InGaZnO₄ (space group #10), pair made of Al on the Zn site and interstitial O (Al_{Zn}–Oᵢ), Ga/Zn row ordering, q = -1, point group C1 by r2SCAN (remark: further local modes may be missing) => average Al–O bond length (2 bonds of the defect Al, 84-site supercell, single k-point) 1.770 angstrom, net integrated spin magnetization 0 μ_B